DFT results

IrCu3Ag2 (space group P-3m1) was studied in DFT-HSE06, where its computed band gap equals 0.00 eV.